formula; symmetry; system; method; remark; valence band maximum below the vacuum level [eV]
β-InSe; P63/mmc; sheet, 1 layer; PBE+D3(BJ); -; 6.0
ordered Sn0.5Si0.5(100) surface; Pmma; 10.5 Å thick hydrogen-passivated film; HSE06; -; 4.8
wurtzite aluminum phosphide(10-10) surface; P63mc; 16.7 Å thick film; PBE; -; 5.7
Li2SiO3 (lithium metasilicate); Cmc21; (110) face, 4.7 Å thick film; HSE06@PBE; -; 6.9
AgBiCl2O; Cmcm; atomically thin sheet, 2-layer stack; HSE06@PBE; doubtful: the cells may differ in a second way, such as a distortion that only some of them made, so their differences needn't come from the stated change; 6.2
Cd2HgS2Se; P3m1; (11-20) surface, 4.3 Å film; PBE; -; 5.8
ordered Ge0.25Si0.75(110) surface; Pmma; 6.9 Å thick hydrogen-passivated film; PBEsol; -; 5.4
ScInN2; P4/mmm; (110) surface, 11.5 Å film; r²SCAN+D3(BJ)-ATM; -; 3.8
ordered Sn0.5Ge0.5S; P21/m; atomically thin sheet, layer count 1; HSE06@PBE; -; 5.1
ordered Mg0.25Zn0.75O(11-20) surface; P3m1; 4.9 Å thick film; PBEsol; -; 5.8
3R-MoSSe; R3m; sheet, 4 layers; PBE+D3(BJ); doubtful; 5.7
BN (boron nitride); -; silicon on the boron site in a sheet, sublattice concentration 1/16; LDA; -; 4.6
C; Ia-3; (001) surface, 6.7 Å film, hydrogen-capped; rSCAN; -; 3.7
TiSiO4 (titanium orthosilicate); Cmmm; (100) face, 6.3 Å thick film; PBE; -; 7.8
LiI (lithium iodide); -; thin (110)-oriented layer, ≈11-Å-thick layer; PBEsol; -; 5.8
CaLi4MgSi2(11-20) surface; R3m; 9.0 Å thick film; PBEsol; -; 3.5